DFT results

At the hybrid DFT (HSE06) level, a defect pair of Ga-site Be and Li at an interstitial site in β-gallium oxide (charge +1, spin 1/2, on the Ga site with 4 O at a mean 1.84 Å, about Cs symmetry, nucleus: Be with 3 O at 1.56 to 1.58 Å and 1 Li at 2.34 Å, part of the defect, 2.74 Å from the atom with the most spin) shows an isotropic ⁹Be hyperfine coupling a of 0.40 MHz, an axial ⁹Be hyperfine coupling b (A∥ = a + 2b) of -0.43 MHz, a quadrupole coupling eQVzz/h of ⁹Be of 2.06 MHz, a field-gradient asymmetry η of 0.24, a net spin on the atom (in its Voronoi cell) of -0.003 electrons and a net p spin on the atom (in its PAW sphere) of -0.002 electrons.